When Ti3VO8 (space group C222, no. 21) is calculated with r²SCAN, the formation energy is -3.17 eV atom⁻¹.
When the ZrRuIn (110) surface (space group Cmcm, no. 63) (thickness t = 8.1 Å) is calculated with PBEsol, the electronic density of states near the Fermi level (within about 0.2 eV) is 0.662 states/eV per atom.
We ran HSE06 on the Hf2Pd3In (10-10) surface (space group P-3m1, no. 164) (thickness t = 8.0 Å) (remark: doubtful: it includes the strain energy of another functional's geometry) and found that its γ_surf is 1.59 J/m2.
We ran HSE06 on a P substitutional on Te (P_Te) in Ga4SnSb2Te (space group I-42m, no. 121) (substituted fraction x = 1/4) and found that its ΔE_sub is 0.68 eV.
We ran r²SCAN on the ordered Sr0.375Ca0.625 (11-20) surface (space group R-3m, no. 166) (thickness t = 6.0 Å) and found that its work function Φ is 2.71 eV.
We ran r²SCAN on a neutral interstitial O atom (O_i) in MgLa2Y (space group I-4m2, no. 119) (36-atom simulation cell) and found that its maximum atomic displacement in the host lattice is 0.518 Å.
When Nb2Ru (space group I4/mmm, no. 139) is calculated with WC, the electronic density of states near the Fermi level (within about 0.4 eV) is 0.908 states/eV per atom.
We ran PBEsol on the neutral Pt vacancy (V_Pt) (next to 3 Co, 1 Ni and 8 Pt) in Co2Pt6Ni (space group Fmmm, no. 69) (27-atom simulation cell) and found that its electronic density of states near the Fermi level (within about 0.4 eV) is 1.195 states/eV per atom, its spin polarisation of the electronic states near the Fermi level is -36.92 %, its total spin magnetic moment of the cell is 20.37 μB and its maximum local spin moment is 2.103 μB.
We ran HSE06 on the Mg5Pd4Sn (110) surface (space group P4/mmm, no. 123) (thickness t = 6.6 Å) and found that its work function Φ is 4.08 eV.
When Ni2BiSbO8 (space group Imm2, no. 44) is calculated with rMS-RPBEl (remark: doubtful: it includes the strain energy of another functional's geometry), the mixing energy relative to NiBiO4 and NiSbO4 in the I41md structure is 6.453 meV per atom.
When the (100) surface of YFe4As2 (space group P42/mnm) (3.6 Å film) is calculated with PBEsol, the work function Φ is 4.43 eV.
We ran optB88-vdW on the Ti2Co3Si (10-10) surface (space group P6_3/mmc, no. 194) (thickness t = 12.4 Å) (remark: doubtful: it includes the strain energy of another functional's geometry) and found that its γ_surf is 2.93 J/m2.
When the AgZnGaS3 (010) surface (space group Cm, no. 8) (thickness t = 5.7 Å) is calculated with PBEsol, the E_vac − E_CBM is 4.20 eV.
We ran r²SCAN on the neutral Ti vacancy (V_Ti) in NaAu3TiTe4 (space group P-43m, no. 215) (36-atom simulation cell) (remark: doubtful: the moment doesn't fit the electron count, so bands are partly filled on this k-mesh) and found that its total spin magnetic moment of the cell is 1.13 μB and its maximum local spin moment is 0.107 μB.
When a neutral Ta vacancy in Ta2BP (space group P63/mmc) (32-atom cell) is calculated with HSE06, the electronic density of states near the Fermi level (within about 0.4 eV) is 0.258 states/eV per atom.
When the Ba2SrGa (110) surface (space group P4/mmm, no. 123) (thickness t = 8.7 Å) is calculated with PET-OMAD-S (machine-learned potential), the γ_surf is 0.32 J/m2.
We ran PBEsol on a neutral interstitial C atom (C_i) in ZrBi (space group P4/nmm, no. 129) (supercell size: 32 atoms, chemical potential limit: Zr-rich) and found that its E_form is 0.99 eV.
We ran PBEsol on Mn2Fe4Ga2C (space group P4/mmm) and found that its formation energy is -0.16 eV atom⁻¹.
When the (100) surface of Ti4Nb2CN5 (space group C2/m) (9.1 Å film) is calculated with PBEsol, the electronic density of states near the Fermi level (within about 0.2 eV) is 0.472 states/eV per atom.
We ran PBEsol on the L12 Ni3Ge (111) surface (thickness t = 10.2 Å) and found that its electronic density of states near the Fermi level (within about 0.2 eV) is 1.121 states/eV per atom.
We ran r²SCAN on a film with its surfaces parallel to the (001) planes of Pd4Ni (~9 Å thick ({100} of the parent cubic lattice), outermost Pd replaced by Au) and found that its electronic density of states near the Fermi level (within about 0.2 eV) is 0.630 states/eV per atom, its spin polarisation of the electronic states near the Fermi level is -52.56 % and its maximum local spin moment is 1.039 μB.
We ran r2SCAN+rVV10 on the TiCuGeSi (100) surface (space group P4/nmm, no. 129) (thickness t = 7.2 Å) and found that its work function Φ is 4.59 eV.
We ran HSE06 on the neutral Ti vacancy (V_Ti) (site 1 of 2) in ZnPbTi4N2 (space group P-6m2, no. 187) (32-atom simulation cell) and found that its electronic density of states near the Fermi level (within about 0.4 eV) is 0.440 states/eV per atom.
We ran PBEsol+SOC on the Zr (110) surface (space group Fm-3m, no. 225) (thickness t = 14.2 Å) and found that its work function Φ is 3.35 eV. Measurements on Zr (P63/mmc) find a work function of 4.09 eV.